DFT results

According to r2SCAN meta-GGA, La on Zr's site in monoclinic ZrO2 (P21/c) (net spin 1 μB at charge 0 and 0 μB at charge -1) (remark: the same atoms are lower as another defect; such values missed their lab check) has a ħω_eff, charge state q = 0, along the 0/-1 configuration coordinate of 27 meV, a structural relaxation energy of the q = -1 state from the atomic positions of the q = 0 state of 1.21 eV, a mean number of phonons emitted (Huang–Rhys factor) on relaxing in charge state -1 from the charge 0 geometry of 30, a ħω_eff, charge state q = -1, along the 0/-1 configuration coordinate of 34 meV and an emission linewidth at 0 K for electron capture by the 0 charge state of 0.61 eV.
At the DD-r²SCAN level, Br on the O site (Br<sub>O</sub>) in beta-Ga<sub>2</sub>O<sub>3</sub> (3-coordinate O site, mean O–Ga bond length 1.91 Å, spin-only moments 1 μB (charge +2) and 0 μB (charge +1)) (remark: one charge is never the lowest (negative U); such values missed their lab check) shows a ħω_eff, charge state q = +2, along the +2/+1 configuration coordinate of 28 meV, a structural relaxation energy of the q = +1 state from the atomic positions of the q = +2 state of 1.46 eV, a mean number of phonons emitted (Huang–Rhys factor) on relaxing in charge state +1 from the charge +2 geometry of 38, a ħω_eff, charge state q = +1, along the +2/+1 configuration coordinate of 33 meV and an emission linewidth at 0 K for electron capture by the +2 charge state of 0.57 eV.
At the HISS level, a Li–Sr defect pair (Li<sub>i</sub>–Sr<sub>Hf</sub>) in monoclinic HfO<sub>2</sub> (P2<sub>1</sub>/c, monoclinic) (spin-polarized, total moment 0 μB at charge state +1 and 1 μB at charge state 0) (remark: one charge is never the lowest (negative U); one vibration describes it poorly; such values missed their lab check) shows a ħω_eff, charge state q = +1, along the +1/0 configuration coordinate of 67 meV, a mean number of phonons emitted (Huang–Rhys factor) on relaxing in charge state 0 from the charge +1 geometry of 100 and a ħω_eff, charge state q = 0, along the +1/0 configuration coordinate of 43 meV.
At the HSE06 hybrid DFT level, Ca on the La site (Ca<sub>La</sub>) in rhombohedral LaAlO<sub>3</sub> (R-3c, rhombohedral) (spin-polarized, total moment 1 μB at charge state 0 and 0 μB at charge state -1) (remark: such values missed their lab check) shows a ħω_eff, charge state q = 0, along the 0/-1 configuration coordinate of 17 meV, a structural relaxation energy of the q = -1 state from the atomic positions of the q = 0 state of 1.12 eV, a mean number of phonons emitted (Huang–Rhys factor) on relaxing in charge state -1 from the charge 0 geometry of 38, a ħω_eff, charge state q = -1, along the 0/-1 configuration coordinate of 24 meV and an emission linewidth at 0 K for electron capture by the 0 charge state of 0.52 eV.